LaGaO3/LaGa0.5Al0.5O3 heterojunction on SrTiO3(001) / a dielectric-dependent hybrid + spin-orbit coupling / hole barrier from the first layer into the second: -0.085 eV / calculated first layer's gap: 5.777 eV / calculated second layer's gap: 5.631 eV
amorphous Hf0.7Ca0.3O1.7 deposited on 4H-SiC / r2SCAN with hybrid band edges (remark: a learned potential made the glass) / hole barrier: 2.38 eV
cubic CaO (100) grown on trigonal La2O3 (0001) / r2SCAN+rVV10 / work of separation: 0.95 J/m² / shortest distance across: 2.35 Å / interface dipole: -0.72 eV
hexagonal PtSn (10-11) grown on orthorhombic Ti3B4 (001) / r2SCAN+rVV10 / work of separation: 3.84 J/m² / shortest distance across: 2.24 Å / contact potential: 1.06 eV
amorphous Si0.8Al0.2O1.9 on Si / r²SCAN (remark: a learned potential made the glass; this method failed its lab check) / insulator density: 2.261 g/cm³ / insulator's optical permittivity: 2.173
LaPt2/Si (111) interface / r2SCAN with HSE06 band edges (remark: this method failed its lab check) / electron barrier: 0.68 eV / hole barrier: 0.44 eV
Im-3m Ra(100) on P-1 HfZrO4(001) [baddeleyite (001)] / r2SCAN+rVV10 (remark: this method failed a lab check: work of separation) / work of separation: 0.92 J/m²
amorphous Zr0.9Ta0.1O2.05 deposited on GaN / dielectric-dependent PBE0 (remark: a learned potential made the glass) / calculated insulator gap: 5.446 eV
amorphous SiZrO4 deposited on InGaSb2 / r²SCAN (remark: a learned potential made the glass; this method failed its lab check) / insulator density: 3.390 g/cm³ / insulator's optical permittivity: 2.972
TaN (10-11) [P-6m2] grown on tetragonal Th2N2Te (101) / r2SCAN+rVV10 / shortest distance across: 2.01 Å / interface dipole: 2.86 eV
sulfur replacing germanium or silicon at the interface of Si0.5Ge0.5 grown on (001)-oriented germanium, impurity sheet density 1.55×10¹⁴ cm⁻² / r²SCAN (remark: the alloy is an ordered stand-in) / energy relative to the main interface site (in place of Si, in the second atomic layer of Si0.5Ge0.5): 0.16 eV / energy relative to the main interface site (in place of Ge, in the second atomic layer of Si0.5Ge0.5): 0.00 eV / energy relative to the main interface site (as an interstitial, in the interior of Si0.5Ge0.5): -0.05 eV / energy relative to the main interface site (in place of Ge, in the interior of Si0.5Ge0.5): -0.03 eV
Pm-3m CsAu(110) on C2/m AlWO4(20-1) / r2SCAN+rVV10 with HSE06 band edges / valence offset (film less substrate): 1.27 eV / conduction offset (film less substrate): 0.01 eV